First-principles data

According to vdW-DF2, MoO2Cl2 adsorbed on Mo(110), with half a layer of O in threefold hollows (2×1) (coverage 0.89 per nm², intact) (remark: partly dissociated, with a bond stretched by over 18%) has a shortest O_ads–Mo_surf bond distance of 2.10 Å.